Calculated properties

With band alignment (HSE06, as a correction to r2SCAN+rVV10), we obtain for the (10-14) facet of geikielite (magnesium titanate) [R-3] (remark: about 1.6 eV less on a face of like energy) a limiting barrier from rutile TiO2 by HSE06 of 0.11 eV and a barrier for holes from rutile TiO2 by HSE06 of 0.11 eV. With r2SCAN, we obtain for Ti4NbN4 [I4/m] a density of 5.89 g/cm³, an energy above competing phases of 31 meV/atom, a cohesive energy of 6.63 eV/atom and a states at Fermi level of 0.43 per eV per atom. Calculations on Ge2AsTe3 [Immm] with r2SCAN+rVV10 yield a bulk modulus of 60 GPa. With r2SCAN, we obtain for Sc7Hf28PN35 [R3] (without spin polarization) a density of 11.69 g/cm³ and a states at Fermi level of 0.264 per eV per atom.